First-principles data

revPBE predicts that Hf₃Zr₃O₂ in P321 (superlattice with 1/1 periodicity) has a calculated bandgap of 0.0 eV.